{"compound": "Cl-covered Si(110)", "system": "band of the Si-Cl stretch of Cl bonded to Si (one mode per cell) at the reacting site before the step H(g) + Cl* → HCl(g) (at a surface Si atom), 1.3 nm² cell", "method": "rev-vdW-DF2", "remark": "not checked against measurements", "infrared intensity per cell for polarization perpendicular to the surface [km/mol]": 6.1}
{"compound": "α-cristobalite SiO2(101) slab bearing 4.9 single silanols (≡Si-OH) per square nanometer of surface", "system": "band of the torsion of OH bonded to Si (one mode per cell) at the reacting site after the step O-H* + SiMe2(NMe2)2 → O-SiMe2(NMe2)* + HNMe2, 1.6 nm² cell", "method": "r²SCAN+rVV10", "remark": "not checked against measurements; the product may have lower forms", "infrared intensity per cell for polarization perpendicular to the surface [km/mol]": 8.7}